* CdO, (110) film, approx. thickness 9 Å, Mg instead of the outermost Cd: HSE06@PBE ionisation energy 6.52 eV